r2SCAN ΔSCF on r2SCAN+rVV10 geometries predicts that a C atom (in C4H12HfN2; bonded to 3 H and N; one of 4 alike) of the adsorbed product of the step Hf(NMe2)3* → Hf(NMe2)2* + NMe2* (earlier: Hf(NMe2)4 dissociates at its bond to NMe2) on bare (101) surface of anatase TiO₂ (coverage = 0.86/nm2) (remark: not checked against measurements; the product may have lower forms) has a core-level C 1s binding-energy shift relative to C bonded to 3 H and N in gaseous Hf(NMe2)4, a mean over 8 such atoms of -0.38 eV, an initial-state term of the C 1s BE shift, ref. C bonded to 3 H and N in gaseous Hf(NMe2)4 (average of 8 such atoms) of 0.98 eV and a ΔEFS for C 1s relative to C bonded to 3 H and N in gaseous Hf(NMe2)4, mean of 8 such atoms of -1.36 eV. B3LYP-D4/C-PCM predicts that the aqueous cleavage of the Si-O bond of Si(OSiH3)2(OH)-OH (a cluster model of SiO2) by H2F3⁻ (3 further explicit waters, etchant at 1 mol/L, associative path) (remark: this method missed its lab check) has an increase in Gibbs energy at 25 °C across the pair of points setting the barrier in ωB97M-V of 60.3 kJ/mol. PBEsol ΔSCF on r2SCAN+rVV10 geometries gives a C atom (bonded to H, 2 C and Ru; C-C 1.44 to 1.49 Å, C-Ru 2.22 Å; one of 2 alike) of intact adsorbed Ru(EtCp)2 on bare Ge(100), with buckled dimers (p(2×2)) (coverage 0.78 per nm²) (remark: not checked against measurements; partly dissociated, with a bond stretched by over 18%) a core-level C 1s binding-energy shift (relative to C bonded to H, 2 C and Ru in gaseous Ru(EtCp)2, the higher in binding energy of 2 such) of -0.99 eV. RPBE gives Ga₂O₃ [R3̄c] (corundum lattice, stretched along [21̄1̄0] with full lateral and shear relaxation) a tensile stress (true) at 10.6% extension of 17.6 GPa. optB88-vdW on rev-vdW-DF2 geometries gives an ordered monolayer of the phosphonic acid C6H6F9O3P (R-PO(OH)2 → RPO3H* + H*, R = 1H,1H,2H,2H-perfluorohexyl, H* on a surface anion) on uncoated wurtzite-phase ZnO (101̄0) (packing density 2.98 molecules/nm², 1 per supercell) (remark: this kind of calculation missed its lab check; such changes were mostly too negative) a work function shift ΔΦ on coating (vacuum-level step, excluding band bending) of 0.89 eV. optB88-vdW on rev-vdW-DF2 geometries gives an ordered monolayer of the sulfonic acid C4H10O3S (R-SO3H → RSO3* + ½ H2, R = butyl) on adsorbate-free Ta(110) surface (packing density 3.72 molecules/nm², 2 per supercell) (remark: not checked against measurements; noisy by about 0.05 eV) a surface work function prior to functionalisation of 4.99 eV. r2SCAN ΔSCF on r2SCAN+rVV10 geometries predicts that a C atom (in C8H10O2Ru; bonded to 3 C and Ru; one of 2 alike) of the adsorbed product of the step Ru(dmbd)(CO)3 → Ru(dmbd)(CO)2* + CO* (dmbd = 2,3-dimethylbutadiene) on (2×2) phase of fcc-site O on Pt(111) at 1/4 ML coverage (coverage = 0.94/nm2) (remark: its lab check passed, but had no case like this; the program warned about the relaxation's electronic state; the product may have lower forms) has an EB(C 1s) (EF = 0, calibrated to one experimental line) of 284.71 eV. r²SCAN predicts that the S_O–Sc_Hf complex in monoclinic HfO₂ [P2₁/c] (charge +3, on the O site with 3 Hf at 2.04 to 2.14 Å, atom: O with 1 S at 1.64 Å, 2 Hf at 2.15 to 2.32 Å and 1 Sc at 2.39 Å, 1.6 Å from the defect) has an O Bader charge q (ground state) of -1.26 e and an O Bader charge variation ΔQ with respect to the perfect lattice of 0.03 e. r2SCAN molecular dynamics gives a recoiling S atom in WS₂ (2H, 3-fold W-coordinated PKA, 150 atoms, T = 0 K, r2SCAN+rVV10 lattice constants, PKA direction [0.7 0.3 -1 0.48] at 31° to a bond, impact parameter 0.8 Å on the S atom 4.4 Å ahead) a greatest distance of the primary recoil atom from its original site for an initial kinetic energy of 29.7 eV of 2.96 Å, a greatest distance of the primary recoil atom from its original site for an initial kinetic energy of 35.7 eV of 2.51 Å, a greatest distance of the primary recoil atom from its original site for an initial kinetic energy of 42.8 eV of 2.85 Å, a greatest distance of the primary recoil atom from its original site for an initial kinetic energy of 51.4 eV of 5.84 Å, a greatest distance of the primary recoil atom from its original site for an initial kinetic energy of 56.3 eV of 7.05 Å and a greatest distance of the primary recoil atom from its original site for an initial kinetic energy of 61.6 eV of 6.92 Å. PBEsol on HSE06 geometries predicts that an N dangling bond (backed by three Ga) (charge -1; 0.9 Å into the GaN from the interface at the N face (000-1) of GaN; nearest its centre are N at 0.0 Å, Ga at 1.8 Å and Ga at 1.8 Å) in a stack of polar-oriented GaN with Si₃N₄ overlayers (remark: atoms' shifts narrowly missed their lab check; one small model of the interface) has a defect-induced N 1s BE shift without final-state effects (mean of 3 atoms 3.1 Å from the defect center, higher signed value of the 2 site types there) of -0.43 eV, a defect-induced ΔEB(N 1s) (initial state, one atom 3.2 Å from the defect center, lower of 2 distinct values there) of -0.53 eV and a defect-induced N 1s BE shift without final-state effects (mean of 3 atoms 3.2 Å from the defect center, higher signed value of the 2 site types there) of -0.43 eV. DFT-LDA predicts that perovskite CaTiO3 with 1 Na for Ca and 1 F for O in 8 formula units (lowest arrangement found, stress-free, space group Pm, pseudocubic axes a ≤ b ≤ c) (remark: the same calculation in PBEsol on the r2SCAN+rVV10 structure missed its lab check) has an a-axis high-frequency permittivity ε∞ of 6.15, a clamped-ion permittivity along the b axis of 5.86 and an ε∞ along c of 6.14. r²SCAN gives the Al_Si–N_O complex in α-quartz SiO₂ (lowest-energy configuration for each charge state) (remark: the supercell may bias an open shell's anisotropy; depends on the cell's size; not checked against measurements) a dE_f/dε_∥ ((001) biaxial strain, tension positive, charge state +1, EF = E_VBM) of -51 meV/%, a strain derivative of the defect formation energy for uniaxial stress along [100] (tensile strain positive), charge state +1, EF at the VBM, minimum over defect orientations of -96 meV/% and a max. dE_f/dε over orientations (uniaxial stress ∥ [100], tensile ε > 0, q = +1, EF = E_VBM) of 65 meV/%. optB88-vdW//rev-vdW-DF2 gives the reaction Mo((CH₃)₃CN)2(N(CH₃)₂)2* → Mo((CH₃)₃CN)2(CH₃NCH₂)(N(CH₃)₂)* + H* on Mo(321) precovered with 7.8 O per nm² (surface cell area 1.67 nm²) (remark: the same calculation in rev-vdW-DF2 missed its lab check on clean surfaces' barriers; the layer rearranges into a higher form than its reference, and a lower one may exist) an Ea,app (from the gas-phase reactant) of -2.01 eV. r2SCAN ΔSCF on r2SCAN+rVV10 geometries predicts that a Cl atom (bonded to Al; one of 2 alike) of intact adsorbed AlMeCl2 on Ru(0001) slab with H adatoms in threefold fcc sites at full monolayer coverage (coverage = 0.99/nm2) (remark: not checked against measurements) has a core-level Cl 2p3/2 binding-energy shift (relative to Cl bonded to Al in gaseous AlMeCl2, after adding the adsorbate-free surface's work function) of -2.89 eV, an initial-state part of the Cl 2p3/2 shift (relative to Cl bonded to Al in gaseous AlMeCl2, after adding the adsorbate-free surface's work function) of -0.90 eV and a final-state (screening) part of the Cl 2p3/2 shift (relative to Cl bonded to Al in gaseous AlMeCl2, after adding the adsorbate-free surface's work function) of -1.99 eV. HISS gives a substitutional B at the Si dangling-bond site (three N neighbours) near the interface between Si₃N₄ and the polar faces of Al₀.₂₅Ga₀.₇₅N (5.1 Å into amorphous Si₃N₄ from interface 2 (N face, (0001̄), of Al₀.₂₅Ga₀.₇₅N)) (remark: one site in one model; shallow levels aren't counted) a charge state stable throughout the band gap of Al₀.₂₅Ga₀.₇₅N of 0.00 e. ωB97M-V//r2SCAN+rVV10 predicts that the etch step *GaCl + HCl(g) → *GaCl-Cl + H (on 1 N), where Cl is shared with Ga and Ga (HCl splitting its H-Cl bond) on GaN(0001):Cl (3 Cl per 4 top Ga) (site with one Ga atom initially bonded to three N (1.94, 1.95, 1.97 Å) and one Cl (2.17 Å), 1.05 nm² surface cell) (remark: not checked against measurements; a higher saddle may lie on the way; a lower path may exist; the polar slab has an unscreened field; the saddle covers only a later part of the step; the saddle covers only part of the step) has a barrier height for the reverse reaction of 1.13 eV. r²SCAN gives an O atom (bonded to 3 In and 1 Zn; 3.57 Å from the defect) at interstitial H (charge +1; as a hydroxyl; nearest metals In at 2.6 Å, In at 2.8 Å, In at 2.9 Å, In at 2.9 Å and In at 3.1 Å) in amorphous InZnO_x (In/Zn = 5/1) (remark: not checked against measurements; a learned potential made the glass; without the cell's charged background, about 0.2 eV higher per unit of positive charge; with the core hole its sign may differ) a ΔEB(O 1s, initial state) with respect to the pristine-film O average of 0.83 eV and an initial-state O 1s core-level binding energy shift relative to the same atom in the defect-free structure of 0.38 eV. r2SCAN+rVV10 predicts that a surface Cu atom (bonded to 8 Cu, and to Cl and Zr of the adsorbate; 0.1 Å above the adsorbate-free surface's top heavy atom; one of 4 alike) beside intact adsorbed ZrCl4 on bare Cu(100) slab (coverage = 0.99/nm2) has a smallest bonded Cu–Cu distance of 2.52 Å, an upper end of the Cu–Cu bond-length range of 2.58 Å, a bond length between surface Cu and adsorbate Cl of 2.39 Å and a bond length between surface Cu and adsorbate Zr of 3.21 Å. r2SCAN+rVV10 gives α-PbO2-type TiO2 with 1 Mg for Ti and 2 Sb for Ti in 16 formula units (lowest arrangement found, stress-free, space group C2) (remark: not checked against measurements; the α-PbO2-type cell's phonons weren't tested) a length of the shortest cell axis of 4.554 Å, a second-longest lattice constant of 4.926 Å, a largest lattice constant of 5.526 Å, a Vf.u. of 31.00 Å^3 and a maximum atomic displacement from ideal positions of 0.14 Å. transition-state theory on RPBE//r2SCAN+rVV10 gives the ligand transfer O* + SiF4 → O-SiF3* + F*, which hands F to a top Y atom (originally bonded to 5 O) on bare bixbyite-type Y₂O₃(111) (1.94 nm² surface cell) (remark: not checked against measurements; the barrier may be largely the molecule's release from another site; the ligand ends on another atom) a log10 of the unimolecular rate constant in s⁻¹ at 150 °C, adsorbed state to transition state of 10.7, a log10 of the unimolecular rate constant in s⁻¹ at 250 °C, adsorbed state to transition state of 11.2 and a log10 of the unimolecular rate constant in s⁻¹ at 350 °C, adsorbed state to transition state of 11.6. r²SCAN gives a free-standing 5 nm thick (111) film of Au [Fm3̄m] (21 atomic layers thick, [101̄] transport at 300 K, states projected onto atom-centered spheres) a fraction of the ballistic conductance carried by layer 19 from the top of 4.7 %, a fraction of the ballistic conductance carried by layer 20 from the top of 4.7 % and a fraction of the ballistic conductance carried by layer 21 from the top of 5.1 %. r2SCAN+rVV10 predicts that a free-standing (111) slab of polar orthorhombic (Pca21) ZrO₂ with 6 cation layers (P ∥ c, 1 OH⁻ (positive face) and 1 H⁺ (negative face) per 46 Å² cell, with 1 Sr in place of Zr and 1 missing O, dopants in the −P face's outermost cation layer) (remark: not checked against measurements; includes a lasting rearrangement of the host) has a mean doping-induced bond-vector change in cation layer 1 from the positive polar face of 0.00 Å, a mean doping-induced bond-vector change in cation layer 2 from the positive polar face of 0.01 Å, a mean doping-induced bond-vector change in cation layer 3 from the positive polar face of 0.01 Å, a mean doping-induced bond-vector change in cation layer 4 from the positive polar face of 0.02 Å, a mean doping-induced bond-vector change in cation layer 5 from the positive polar face of 0.12 Å and a mean doping-induced bond-vector change in cation layer 6 from the positive polar face of 0.68 Å. r2SCAN+rVV10//rev-vdW-DF2 predicts that CH₃C adsorbed on the Al/Cu-terminated (101) surface of θ-CuAl₂ (remark: the same calculation in rev-vdW-DF2 missed its lab check) has a formation energy referenced to gas-phase CH₄ and H₂ of 2.60 eV. RPBE//rev-vdW-DF2 predicts that WOCl₄* on Si-terminated tetragonal WSi₂(112) with H* preadsorbed at 7.2 nm⁻² (surface cell area 1.24 nm²) (remark: the same calculation in rev-vdW-DF2 missed its lab check on clean surfaces; the layer rearranges into a higher form than its reference, and a lower one may exist) has an adsorption energy E_ads (negative = bound) of 0.14 eV. GGA-PBEsol predicts that a single P atom adsorbed on monolayer 1T-SnS₂ (remark: not checked against measurements) has an adatom adsorption energy, E_ads = E(slab+atom) − E(slab) − E(atom) of -2.168 eV. TASK on r2SCAN geometries predicts that Sb-site-doped GaSb (F-43m) with 2.7×10²⁰ C atoms per cm³ (1.56% of that sublattice) (periodically repeated neutral impurity, at the pure host's r2SCAN+rVV10 lattice constants, SOC not included) (remark: the same calculation in HSE06 missed its lab check) has a calculated band-gap change ΔEg for jellium hole doping of the pure host to the same carrier concentration of 0.000 eV, an increase in the absorption threshold energy on adding the same number of holes to the undoped host in jellium of 0.321 eV, a hole optical mass in the jellium-doped pure host at equal carrier density of 0.293 m_e and an unscreened ħω_p (undoped host, same hole concentration in jellium) of 1.14 eV. r²SCAN gives the Mg_Al–Zr_Al complex in w-AlN (charge 0, atom: Zr with 5 N at 1.99 to 2.90 Å, part of the defect) a Zr Bader charge q (ground state) of 2.25 e. r2SCAN+rVV10 predicts that polar orthorhombic (Pca21) ZrO2 with Y on 6.25% of the cation sites and H on 3.12% of the anion sites (stress-free, one quasi-random Zr30Y2O62H2 cell, uniform polarization reversal with oxygen crossing the cation planes, through Pbcm) has a saddle-point volume per cation site of 33.34 Å^3 and a calculated Eg (at the transition state) of 4.5 eV. LAK ΔSCF on r2SCAN geometries gives a Zn atom (with a share of the trapped electrons; neighbours O at 1.94, 1.98 and 2.46 Å; nearest metal Ga at 2.42 Å; 1.51 Å from the defect) at an O vacancy with one H 2.8 Å away (charge -1; as H on metal; the missing O was bonded to 1 Ga and 2 Zn; the metals nearest to the vacant site are Zn at 1.5 Å, Ga at 1.6 Å, Zn at 1.9 Å, Zn at 3.2 Å and Zn at 3.5 Å) in amorphous GaZnO_x (Ga/Zn = 1/5) (remark: not checked against measurements; a learned potential made the glass; metals trap two of the electrons, and in HSE06 such forms are almost never as stable as charge +1; without the cell's charged background, about 0.2 eV higher per unit of positive charge) an EB(Zn 2p) − ⟨EB(Zn 2p, defect-free film)⟩ of 0.20 eV. ωB97M-V/SMD//B3LYP-D4 gives Si-O bond cleavage in the Si(OH)₃-OC₂H₅ cluster model of deposited SiO₂ by H₃PO₄ in aqueous solution (plus 3 explicit H2O, etchant conc. 1 M, proceeding associatively) (remark: this method missed its lab check) a gas-phase electronic contribution to the activation free energy at 25 °C of -109.5 kJ/mol, an implicit-solvent correction to the activation free energy at 25 °C of 105.3 kJ/mol, a ZPE correction to the activation free energy at 25 °C of 4.6 kJ/mol, a thermal contribution to the activation enthalpy (excluding zero-point energy) at 25 °C of -6.0 kJ/mol and a -TΔS term in the Gibbs free energy barrier at 25 °C of 69.3 kJ/mol. r2SCAN-D4//ωB97X-D3(BJ) predicts that the gas-phase protolysis Si(CH3)(N(CH3)2)(OCH3)2 + CH3OH → Si(N(CH3)2)(OCH3)3 + CH4 has a ΔH of reaction at 298 K of -118.6 kJ/mol. G0W0@ωB97X-D3(BJ)//ωB97X-D3(BJ) gives gaseous TeO2 (name: tellurium dioxide) a negative of the energy of occupied level 1 relative to vacuum, counted from the highest, degenerate levels grouped of 11.0 eV.